zinc-blende CdSe (F-43m), Mn substituting for Cd, 1 in 16
functional: DFT-PBEsol
remark: doubtful
total magnetic moment per cell: 5.002 Bohr magnetons